Within r2SCAN meta-GGA, Mg4Te7O [#146] is found to have a directionally averaged hole effective mass (harmonic mean) of 0.457 m0.

Within r2SCAN meta-GGA, K2NaH2F [#8] (-1.2% biaxial strain in the (001) plane) is found to have a lowest optical phonon frequency at Γ (imaginary shown as negative) of 61.72 cm^-1, a mean electronic dielectric constant ε_∞ of 2.429 and a polarization-averaged long-wavelength refractive index of 1.558.